First-principles data

Task: estimate the r²SCAN result for H_i in low-density a-InGaZnO4 (ρ = 4.75 g/cm³) (charge +1, hydroxyl O bonded to In at 2.06 and 2.30 Å, next O at 2.53 Å from H) (remark: a learned potential made the glass; this method's wavenumbers just missed their lab check).
Answer: harmonic O–H stretch wavenumber 3735 1/cm, d(O–H) 0.968 Å and net Bader charge of H 0.59 e